First-principles data

DFT (r2SCAN) predicts that Hf2Ti4Ga3C3 (C2/c) has a ρ × λ (worst axis) of 69.8 ×10⁻¹⁶ Ω m². r2SCAN+U predicts that CsVHP3O10 (No. 15) has a cesium electric field gradient (Vzz) of 9.84 ×10²¹ V/m², a Cs quadrupolar asymmetry parameter ηQ of 0.18, a Cs quadrupolar coupling magnitude of 0.816 MHz, a maximum cesium nuclear quadrupole resonance (NQR) frequency of 0.174 MHz, a vanadium electric field gradient (Vzz) of -8.60 ×10²¹ V/m² and a V quadrupolar asymmetry parameter ηQ of 0.05. DFT (r2SCAN) predicts that La3PtAg2In3 (P-62m) has a K0 of 70 GPa. r2SCAN+rVV10 gives rubidium thallium cadmium chloride (RbTl2CdCl5) (No. 71) an energy above hull (E_hull) of 47 meV/atom, an energy of cohesion of 3.00 eV per atom, a D_calc of 4.68 g/cm³ and a SOC-corrected formation energy of -1.467 eV per atom. r2SCAN+rVV10 predicts that strontium magnesium antimonide (SrMg5Sb4) (No. 164) has a formation energy of -0.70 eV per atom. DFT (r2SCAN) predicts that strontium niobium nitride (Sr2NbN3) (No. 36) has an average volume of strontium atoms by Bader partitioning of 19.2 Å^3, an average volume of niobium atoms by Bader partitioning of 12.6 Å^3 and an average volume of nitrogen atoms by Bader partitioning of 20.6 Å^3. DFT (r2SCAN) predicts that CaPd4ZnSb2 (R-3m) has an unscreened plasma frequency of 4.49 eV, an RMS Fermi velocity of 5.96 ×10⁵ m/s, a resistivity–mean free path product (ρλ) of 15.8 ×10⁻¹⁶ Ω m², a minimum unscreened plasma frequency of 1.99 eV, a Drude plasma energy (maximum over directions) of 5.32 eV and a ρλ along the most favorable axis of 11.9 ×10⁻¹⁶ Ω m². r2SCAN+U predicts that RbUV2O8 (P-3m1) has a me* in the ab plane of 1.2 m_e.